First-principles data

HfSSe/HfS2 heterobilayer (top/bottom) in AbC/BaC stacking, upper layer S-Hf-Se bottom to top, bottom-up stacking notation, uppercase anions, strained into a commensurate 1×1 cell
functional: HSE06 on r²SCAN+rVV10 geometries
remark: not checked against measurements
valence band maximum at the Γ point with respect to the top-surface vacuum level: -6.285 eV
proportion of the valence-band-edge state localised in layer 1 from the bottom: 0.00 %
proportion of the valence-band-edge state localised in layer 2 from the bottom: 100 %
CBM at M vs. vacuum (top surface): -4.937 eV
fraction of the CBM state localized on layer 1 from the bottom: 90 %
fraction of the CBM state localized on layer 2 from the bottom: 10 %